Ru2W3 [R-3m] / PBEsol / density of states within about 0.2 eV of the Fermi level 0.715 states/eV per atom